Simulation summary

1. chlorinated m-HfO2(-111) (2.3 terminal Cl/nm², 6.9 bridging Cl/nm²), reaction Cl* + MoO2Cl2 → MoO2Cl3* (bound by one of its O in the place of that Cl), supercell area of 1.31 nm²: HSE06-D3(BJ)//r2SCAN+rVV10 (remark: r2SCAN+rVV10 missed its lab check on barriers; includes the strain of a crowded layer) activation energy from the adsorbed state 0.61 eV, transition-state level, with the zero of energy at the separated reactants -0.05 eV
2. pristine TiN(100), reaction Ru(tmm)(CO)3 → Ru(tmm)(CO)2* + CO* (Ru(tmm)(CO)3 = tricarbonyl(trimethylenemethane)ruthenium) at a full inhibitor layer of CF3C2H4SH (bound by CF3C2H4SH → C3H4SF3* + ½ H2; 5.6 per nm²), less one molecule per cell,, 1.78 nm² supercell, gas pressure 10 Pa: transition-state theory on rev-vdW-DF2//r2SCAN+rVV10 (remark: not checked against measurements; a structure isn't fully relaxed; from a constrained structure, not a true saddle; its electronic state is in doubt; the final products' energy is unknown; with estimated vibrations) log10 of the net rate per site in s⁻¹ at 150 °C, ignoring competing reactions -36.9, log10 of the net rate per site in s⁻¹ at 250 °C, ignoring competing reactions -30.3, log10 of the net rate per site in s⁻¹ at 350 °C, ignoring competing reactions -25.8
3. wurtzite CoO(0001) with 5.7 bridging OH per nm² (a model of cobalt's native oxide), carrying the product of Mo(CO)6 → Mo(CO)5* + CO, reaction Mo(CO)5* + H2 → Mo(CO)4(H2)* + CO, 1.40 nm² cell, gas at 10 Pa: transition-state theory on rev-vdW-DF2//r2SCAN+rVV10 (remark: not checked against measurements; a lower path may exist; the ligand could probably leave far faster unaided; this method nearly closes the oxide's gap) log10 of the net rate per site in s⁻¹ at 150 °C, ignoring competing reactions -6.9, log10 of the net rate per site in s⁻¹ at 250 °C, ignoring competing reactions -4.4, log10 of the net rate per site in s⁻¹ at 350 °C, ignoring competing reactions -2.7, log10 of the net rate per site in s⁻¹ at 450 °C, ignoring competing reactions -1.4
4. clean (110) facet of W, Mo(CO)6 adsorbed on a full inhibitor layer of benzenethiol (bound by PhSH → C6H5S* + ½ H2; 2.0 per nm²), less one molecule per cell,, 1.48 nm² supercell, gas pressure 10 Pa: transition-state theory on rev-vdW-DF2//r2SCAN+rVV10 (remark: not checked against measurements; the adsorbed molecule has taken so much charge that it has all but reacted; with estimated vibrations) base-10 logarithm of the equilibrium fractional coverage of the intact adsorbate at 250 °C, without reactions 0.0
5. (101) surface of α-cristobalite SiO2 at a coverage of 4.9 OCH3 nm⁻², reaction HfCl4 → HfCl3* + Cl* (opening one of the surface's Si-O bonds), supercell area of 1.63 nm²: rev-vdW-DF2//r2SCAN+rVV10 (remark: r2SCAN+rVV10 missed its lab check on barriers; a higher saddle may lie on the way) activation energy from the adsorbed state 1.69 eV, transition-state level, with the zero of energy at the separated reactants 0.94 eV
6. clean (0001) facet of Ru, dimethylbis(methylcyclopentadienyl)hafnium adsorbed on a full inhibitor layer of (dimethylamino)trimethylsilane (bound by SiMe3(NMe2) → SiC5H14N* + ½ H2; 1.9 per nm²), 1.57 nm² supercell, gas pressure 10 Pa: transition-state theory on optB88-vdW//r2SCAN+rVV10 (remark: not checked against measurements; with estimated vibrations) base-10 logarithm of the equilibrium fractional coverage of the intact adsorbate at 250 °C, without reactions -6.6
7. clean (111) facet of Cu, reaction HfCl4 → HfCl3* + Cl* at a full inhibitor layer of 1,3-diisopropylimidazol-2-ylidene (bound by IiPr → IiPr*; 1.3 per nm²), 1.48 nm² supercell, gas pressure 10 Pa: transition-state theory on rev-vdW-DF2//r2SCAN+rVV10 (remark: not checked against measurements; from a constrained structure, not a true saddle; the top may be a constrained point on the way into the layer; with estimated vibrations) Arrhenius Ea of the reaction from the adsorbed state at 250 °C 0.39 eV, lg(k/s⁻¹) for the reaction starting from the adsorbed state, 250 °C 8.3, lg(k_rev/s⁻¹), T = 250 °C 6.3, log10(r_fwd / s⁻¹) per site at 250 °C, reverse reaction neglected -0.7
8. Si0.5Ge0.5(100)-(2×1), with one H on each dimer atom, reaction PH2(tBu) → PH(tBu)* + H* (PH2(tBu) = (tert-butyl)phosphine), 1.22 nm² cell, gas at 10 Pa: transition-state theory on HSE06-D3(BJ)//r2SCAN+rVV10 (remark: r2SCAN+rVV10 missed its lab check on sticking probabilities; one random arrangement of the alloy) Arrhenius Ea of the reaction from the adsorbed state at 250 °C 0.84 eV, lg(k/s⁻¹) for the reaction starting from the adsorbed state, 250 °C 4.0, lg(k_rev/s⁻¹), T = 250 °C 4.0, log10(r_fwd / s⁻¹) per site at 250 °C, reverse reaction neglected -4.2
9. a-Al2O3 with a surface OH coverage of 7.2 per nm², MoCl5 adsorbed on a full inhibitor layer of 1,2-ethanedithiol (bound by ethanedithiol + OH* → C2H5S2* + H2O; 2.7 per nm²), supercell area of 1.11 nm²: rev-vdW-DF2//r2SCAN+rVV10 (remark: not checked against measurements; one patch of a glass that a learned potential made; the reference layer relaxed to a lower form; the slab has a lower form) molecular adsorption energy (negative if bound) -1.24 eV
10. clean (110) facet of Mo, reaction [C12H28NSi]* + MoO2Cl2 → Cl* + [C12H28NSi]MoO2Cl* at a full inhibitor layer of (dimethylamino)dimethyl(octyl)silane (bound by SiMe2(nOct)(NMe2) → SiC12H28N* + ½ H2; 2.6 per nm²), 1.54 nm² supercell, gas pressure 10 Pa: transition-state theory on r2SCAN+rVV10 (remark: not checked against measurements; from a constrained structure, not a true saddle; the adsorbed precursor is ionized, so this holds only at about one per cell; the product can fall back, so it assumes a further step that takes 1 s; the top may be a constrained point on the way into the layer; with estimated vibrations) log10 of the net rate per site in s⁻¹ at 250 °C, ignoring competing reactions -8.2, log10 of the net rate per site in s⁻¹ at 400 °C, ignoring competing reactions -9.4, log10 of the net rate per site in s⁻¹ at 550 °C, ignoring competing reactions -10.3
11. Si(100)-2×1 fully covered by H–Si–Si–OH dimers with the same orientation along the row, HfCl4 adsorbed on a full inhibitor layer of (dimethylamino)trimethylsilane (bound by SiMe3(NMe2) + H* → SiC3H9* + C2H7N; 3.4 per nm²), less one molecule per cell,, supercell area of 1.18 nm²: rev-vdW-DF2//r2SCAN+rVV10 (remark: not checked against measurements) molecular adsorption energy (negative if bound) -0.81 eV
12. clean (0001) facet of Co, reaction Ru(tmm)(CO)3 → C7H5O3Ru* + H* (by C-H scission; Ru(tmm)(CO)3 = tricarbonyl(trimethylenemethane)ruthenium) at a full inhibitor layer of butylphosphonic acid (bound by BuPO3H2 → PC4H10O3* + ½ H2; 5.4 per nm²), less one molecule per cell,, supercell area of 1.47 nm²: r2SCAN+rVV10 (remark: not checked against measurements; the inhibitors move aside, over an unknown barrier) reaction energy from the separated reactants to the adsorbed products 1.45 eV